the Ge₂Si(001) surface (space group Cmcm) (hydrogen-terminated film, 6.6 Å thick) was studied in DFT (PBE), where its VBM depth below vacuum equals 4.60 eV.

Within HSE06@PBE, the GaAlO₃(11-20) surface (space group R3c) (9.7-Å-thick slab) is found to have a VBM depth below vacuum of 8.36 eV.